Computed values

When CH3NC(CH3)(O)NCH3 adsorbed on Ir(111) is calculated with rev-vdW-DF2, the shortest bond from adsorbate N to surface Ir is 1.96 Å, the shortest bond from adsorbate O to surface Ir is 1.98 Å, the longest C-N bond length within the adsorbate is 1.49 Å, the C-C bond length within the adsorbate is 1.53 Å and the C-O bond length within the adsorbate is 1.39 Å. We ran rev-vdW-DF2 on Al/Ir-terminated IrAl(110) with adsorbed N2 and found that its shortest bond from adsorbate N to surface Ir is 1.95 Å and its N-N bond length within the adsorbate is 1.12 Å.